Computed values

TiN(111), with a full layer of O in the places of the next N, and H on one O in three, carrying the product of O-H* + WF6 → O-WF5* + HF, H2 adsorbed, 0.93 nm² cell by transition-state theory on optB88-vdW//r2SCAN+rVV10 (remark: not checked against measurements) → E_a(molecular desorption, 250 °C) in the Arrhenius rate law 0.03 eV, base-10 logarithm of the rate constant for desorption of the intact molecule in s⁻¹ at 150 °C 11.9, base-10 logarithm of the rate constant for desorption of the intact molecule in s⁻¹ at 250 °C 12.0, base-10 logarithm of the rate constant for desorption of the intact molecule in s⁻¹ at 350 °C 12.0, base-10 logarithm of the rate constant for desorption of the intact molecule in s⁻¹ at 450 °C 12.0
bare W(110), reaction [C8H17S]* + HfCl4 → Cl* + [C8H17S]HfCl3* at a full inhibitor layer of 1-octanethiol (bound by OctSH → C8H17S* + ½ H2; 6.1 per nm²), less one molecule per cell,, 1.48 nm² cell by r2SCAN+rVV10 (remark: not checked against measurements) → reaction energy before product desorption, relative to the separated reactants -0.09 eV, ΔE, separated reactants → separated products 2.44 eV
bare a-HfO₂, reaction Hf(NMe2)4 → Hf(NMe2)3* + NMe2* (Hf(NMe2)4 = tetrakis(dimethylamido)hafnium) at a full inhibitor layer of butanethiol (bound by BuSH → C4H9S* + H*; 0.8 per nm²), 1.19 nm² supercell, gas pressure 10 Pa by transition-state theory on r2SCAN+rVV10 (remark: not checked against measurements; an unconfirmed saddle; one patch of a glass that a learned potential made; the product can fall back, so it assumes a further step that takes 1 s; with estimated vibrations) → log10(r_net / s⁻¹) per site at 150 °C, competing reactions neglected -10.7, log10(r_net / s⁻¹) per site at 250 °C, competing reactions neglected -8.6, log10(r_net / s⁻¹) per site at 350 °C, competing reactions neglected -7.1
Cu(100) carrying one Cl per two surface atoms in fourfold hollows, c(2×2) ordered, reaction Ru(tmm)(CO)3 → C7H5O3Ru* + H* (by C-H scission, on the surface's metal atoms; Ru(tmm)(CO)3 = tricarbonyl(trimethylenemethane)ruthenium), 1.01 nm² supercell, gas pressure 10 Pa by transition-state theory on optB88-vdW//r2SCAN+rVV10 (remark: r2SCAN+rVV10 missed its lab check on sticking probabilities; a higher saddle may lie on the way; with estimated vibrations) → log10 of the surface reaction rate constant relative to the adsorbed state, k in s⁻¹, T = 250 °C -11.2
OH-terminated amorphous Ta₂O₅ (4.7 OH nm⁻²), reaction O-H* + MoCl5 → O-MoCl4* + HCl at a full inhibitor layer of butanethiol (bound by BuSH + OH* → C4H9S* + H2O; 3.1 per nm²), less one molecule per cell,, 1.27 nm² supercell, gas pressure 10 Pa by transition-state theory on r2SCAN+rVV10 (remark: not checked against measurements; from a constrained structure, not a true saddle; one patch of a glass that a learned potential made; the products lie above the transition state; the slab has a lower form; with estimated vibrations) → log10 A (s⁻¹), reaction from the adsorbed state, 400 °C 13.5, log10 of the surface reaction rate constant relative to the adsorbed state, k in s⁻¹, T = 400 °C 9.7
OH-terminated amorphous Al₂O₃ (7.2 OH nm⁻²), reaction O-[C3H9Si]* + ZnEt2 → O-ZnEt* + [C3H9Si]Et (ZnEt2 = diethylzinc) at a full inhibitor layer of (dimethylamino)trimethylsilane (bound by SiMe3(NMe2) + H* → SiC3H9* + C2H7N; 2.7 per nm²), slab cell with a surface area of 1.11 nm² by r2SCAN+rVV10 (remark: not checked against measurements; one patch of a glass that a learned potential made; the slab has a lower form) → TS energy relative to separated reactants 1.18 eV, surface reaction barrier starting from the adsorbed state 1.92 eV, reaction energy before product desorption, relative to the separated reactants -0.26 eV, ΔE, separated reactants → separated products 0.38 eV
clean Co(0001) surface, reaction Ru(EtCp)(NC4H4) → C11H12NRu* + H* (by C-H scission; Ru(EtCp)(NC4H4) = (ethylcyclopentadienyl)(pyrrolyl)ruthenium), 0.84 nm² supercell, gas pressure 10 Pa by transition-state theory on r2SCAN+rVV10 (remark: this method missed its lab check on sticking probabilities; a higher saddle may lie on the way; crowded by its periodic images; the adsorbed molecule has a nearly broken bond) → Arrhenius activation energy of the reaction from the adsorbed state at 250 °C 1.15 eV, log10 A (s⁻¹), reaction from the adsorbed state, 250 °C 12.9, log10 of the surface reaction rate constant relative to the adsorbed state, k in s⁻¹, T = 250 °C 1.9
OH-terminated amorphous SiO₂ (4.1 OH nm⁻²), reaction O-H* + Hf(NMe2)4 → O-Hf(NMe2)3* + HNMe2 (Hf(NMe2)4 = tetrakis(dimethylamido)hafnium) at a full inhibitor layer of (dimethylamino)dimethyl(octyl)silane (bound by SiMe2(nOct)(NMe2) + H* → SiC10H23* + C2H7N; 2.8 per nm²), slab cell with a surface area of 1.45 nm² by HSE06-D3(BJ)//r2SCAN+rVV10 (remark: not checked against measurements; a higher saddle may lie on the way; an unconfirmed saddle; one patch of a glass that a learned potential made; the slab has a lower form) → TS energy relative to separated reactants 1.99 eV, surface reaction barrier starting from the adsorbed state 2.99 eV
clean Ru(0001) surface, reaction C3H7O* + H2 → iPrOH + H* at a full inhibitor layer of isopropanol (bound by iPrOH → C3H7O* + ½ H2; 3.8 per nm²), 1.57 nm² supercell, gas pressure 10 Pa by transition-state theory on rev-vdW-DF2//r2SCAN+rVV10 (remark: r2SCAN+rVV10 missed its lab check on layers' densities and losses; a lower path may exist; the adsorbed molecule has a nearly broken bond; the loss may only thin the layer) → log10(r_net / s⁻¹) per site at 150 °C, competing reactions neglected -0.7, log10(r_net / s⁻¹) per site at 250 °C, competing reactions neglected 0.0, log10(r_net / s⁻¹) per site at 350 °C, competing reactions neglected 0.5, log10(r_net / s⁻¹) per site at 450 °C, competing reactions neglected 0.8
bare TiSi₂ (C54) (001), reaction [C2H5O]* + Hf(NMe2)4 → NMe2* + [C2H5O]Hf(NMe2)3 (Hf(NMe2)4 = tetrakis(dimethylamido)hafnium) at a full inhibitor layer of ethanol (bound by EtOH → C2H5O* + H*; 5.1 per nm²), less one molecule per cell,, 1.57 nm² supercell, gas pressure 10 Pa by transition-state theory on r2SCAN+rVV10 (remark: not checked against measurements; a lower path may exist; from a constrained structure, not a true saddle; the slab has a lower form; with estimated vibrations) → log10 A (s⁻¹), reaction from the adsorbed state, 250 °C 8.1, log10 of the surface reaction rate constant relative to the adsorbed state, k in s⁻¹, T = 250 °C -8.5
bare TaN(100), cubic phase, distorted, reaction MoO2Cl2 → MoO2Cl* + Cl* at a full inhibitor layer of bis(dimethylamino)dimethylsilane (bound by SiMe2(NMe2)2 → SiC4H12N* + C2H6N*; 1.3 per nm²), less one molecule per cell,, 1.54 nm² supercell, gas pressure 10 Pa by transition-state theory on optB88-vdW//r2SCAN+rVV10 (remark: not checked against measurements; its electronic state is in doubt; the ideal slab's distortion is peculiar to this cell; with estimated vibrations) → Arrhenius activation energy of the reaction from the adsorbed state at 400 °C 0.72 eV, log10 of the surface reaction rate constant relative to the adsorbed state, k in s⁻¹, T = 400 °C 7.8, decadic logarithm of the reaction probability per incident molecule at 400 °C 0.0
native oxide of molybdenum, modeled as amorphous MoO₃ with 4.1 OH per nm², MoO2Cl2 adsorbed on a full inhibitor layer of pyridine (bound by pyridine → C5H4N* + H*; 2.0 per nm²), less one molecule per cell,, 1.46 nm² supercell, gas pressure 10 Pa by transition-state theory on HSE06-D3(BJ)//r2SCAN+rVV10 (remark: not checked against measurements; a better pose may have been missed; its electronic state is in doubt; one patch of a glass that a learned potential made; with estimated vibrations) → log₁₀ of the equilibrium fractional surface coverage of the undissociated molecule at 400 °C, reactions excluded -5.7